| Compound | Space group | Case | Functional | Calculated bandgap energy [eV] |
|---|---|---|---|---|
| In4N2AsSb | P-4m2 | +1.5% uniaxial strain along [100] | HSE | 0.00 |